Computed values

the second intermediate in the aqueous cleavage of the Si-O bond of Si(OH)3-OSn(OH)3 (a cluster model of a silicate of Sn) by acid hydrolysis with H3O⁺, 3 further explicit waters, etchant at 1 mol/L, associative path; at this point: adduct by ωB97M-V/SMD//B3LYP-D4 -> bond order (Wiberg) of the Si–O linkage to the departing fragment 0.40, intrinsic atomic orbital (IAO) charge on the Si center 1.89 e, leaving-oxygen IAO charge -0.83 e